DFT results

With MACE-MPA-0 (machine-learned potential), we obtain for HfZr2Ni3Al3 in Amm2 (+4.5% biaxial strain in the (001) plane) an average volume per atom of 16.7 Å³ per atom.